Os₂Al₃Ga in C2, monoclinic; r2SCAN meta-GGA; shear sound speed (polycrystalline) 3.418 km s⁻¹; elastic Debye temperature θ_D 470.4 K
Mn₄GeTe₅ in R3̄m, rhombohedral; DFT (PBEsol) (remark: not the ground state); shear sound speed (polycrystalline) 2.153 km s⁻¹; elastic Debye temperature θ_D 249.5 K
LaGdO3 in P2/c; DFT (PBEsol); shear sound speed (polycrystalline) 2.442 km s⁻¹; elastic Debye temperature θ_D 332.2 K
GaVSe₄ in P1̄, triclinic; PET-OMat-S (machine-learned potential); shear sound speed (polycrystalline) 2.011 km s⁻¹; elastic Debye temperature θ_D 240.6 K
MgCu2Zn3O6 in P31m; DFT (PBEsol); shear sound speed (polycrystalline) 2.287 km s⁻¹; elastic Debye temperature θ_D 340.3 K
Mg₂ZnCdO₄ in P1̄, triclinic; SevenNet-0 (machine-learned potential); shear sound speed (polycrystalline) 3.199 km s⁻¹; elastic Debye temperature θ_D 482.6 K
Pd3Ag in Cmmm; DFT (PBEsol); shear sound speed (polycrystalline) 2.241 km s⁻¹; elastic Debye temperature θ_D 304.3 K
YAg in Cmcm, orthorhombic; HSE12s; shear sound speed (polycrystalline) 1.568 km s⁻¹; elastic Debye temperature θ_D 179.7 K
CdMg4Se3Te2 in Cm; r2SCAN meta-GGA; shear sound speed (polycrystalline) 1.992 km s⁻¹; elastic Debye temperature θ_D 215.8 K
Cr₃Zn in Cmmm, orthorhombic; DFT (PBEsol); shear sound speed (polycrystalline) 3.300 km s⁻¹; elastic Debye temperature θ_D 485.7 K
Au₂SnBi in P6̄m2, hexagonal, ordered P6̄m2 structure with 50% unlike-atom pairs; PET-OMat-S (machine-learned potential); shear sound speed (polycrystalline) 0.943 km s⁻¹; elastic Debye temperature θ_D 108.7 K
Fe₄Ir₂GaSi in P4̄m2, tetragonal; r2SCAN meta-GGA; shear sound speed (polycrystalline) 2.262 km s⁻¹; elastic Debye temperature θ_D 326.4 K
Ta2Co9Ni in P4/mmm; DFT (PBEsol); shear sound speed (polycrystalline) 3.168 km s⁻¹; elastic Debye temperature θ_D 469.3 K
BaYNaTe3 in Cmcm; DFT (PBEsol); shear sound speed (polycrystalline) 1.839 km s⁻¹; elastic Debye temperature θ_D 190.7 K
Mg₃STe₂ in Imm2, orthorhombic; DFT (PBEsol); shear sound speed (polycrystalline) 1.988 km s⁻¹; elastic Debye temperature θ_D 216.1 K
Sc4PAsBi2 in Imma, C2/m order with 62% unlike pairs; PET-MAD-S 1.6 (machine-learned potential); shear sound speed (polycrystalline) 2.684 km s⁻¹; elastic Debye temperature θ_D 311.0 K
Ag2CdSiSTe3 in Cm, Cm order with 50% unlike pairs; PET-MAD-S 1.6 (machine-learned potential); shear sound speed (polycrystalline) 1.540 km s⁻¹; elastic Debye temperature θ_D 167.9 K
MgGa₂S₂Se₂ in P1, triclinic; DFT (PBEsol); shear sound speed (polycrystalline) 2.267 km s⁻¹; elastic Debye temperature θ_D 262.8 K
ZrPdGe in P6₃mc, hexagonal; DFT (PBEsol); shear sound speed (polycrystalline) 2.782 km s⁻¹; elastic Debye temperature θ_D 358.1 K
Al₄GaN₅ in I4̄, tetragonal; DFT (PBEsol); shear sound speed (polycrystalline) 5.490 km s⁻¹; elastic Debye temperature θ_D 825.1 K
CaCuBi in F-43m; DFT (PBEsol); shear sound speed (polycrystalline) 2.167 km s⁻¹; elastic Debye temperature θ_D 249.1 K
BeFe2Si in P4/mmm; r2SCAN meta-GGA; shear sound speed (polycrystalline) 4.344 km s⁻¹; elastic Debye temperature θ_D 679.5 K
HgFeRh4Al2 in P4/mmm; DFT (PBEsol); shear sound speed (polycrystalline) 2.732 km s⁻¹; elastic Debye temperature θ_D 378.1 K
AgAlGeO4 in C2; MACE-MPA-0 (machine-learned potential); shear sound speed (polycrystalline) 2.464 km s⁻¹; elastic Debye temperature θ_D 332.5 K
Ta4CrFe3 in I4/mmm, I4/mmm order with 50% unlike pairs; MACE-MPA-0 (machine-learned potential); shear sound speed (polycrystalline) 2.550 km s⁻¹; elastic Debye temperature θ_D 349.8 K
TiNbCo4 in R3m; PET-OMat-S (machine-learned potential); shear sound speed (polycrystalline) 3.538 km s⁻¹; elastic Debye temperature θ_D 506.0 K
Ni₄Sn₃Sb in C2/m, monoclinic; SevenNet-l3i5 (machine-learned potential); shear sound speed (polycrystalline) 1.995 km s⁻¹; elastic Debye temperature θ_D 258.1 K
TaPt₆Ga in Amm2, orthorhombic; MACE-MPA-0 (machine-learned potential); shear sound speed (polycrystalline) 2.070 km s⁻¹; elastic Debye temperature θ_D 277.3 K
ScZnAlSn in Pmmm, orthorhombic; DFT-LDA; shear sound speed (polycrystalline) 2.846 km s⁻¹; elastic Debye temperature θ_D 361.8 K
Sc₂Ag₂Cu₂CdIn in P4̄m2, tetragonal; r2SCAN meta-GGA (remark: doubtful); shear sound speed (polycrystalline) 2.114 km s⁻¹; elastic Debye temperature θ_D 271.7 K
MgRhCo₂C in P4/mmm, tetragonal; DFT (PBEsol); shear sound speed (polycrystalline) 3.930 km s⁻¹; elastic Debye temperature θ_D 581.2 K
YMnFeSi2 in F222, F222 order; PET-OMat-S (machine-learned potential); shear sound speed (polycrystalline) 3.390 km s⁻¹; elastic Debye temperature θ_D 453.4 K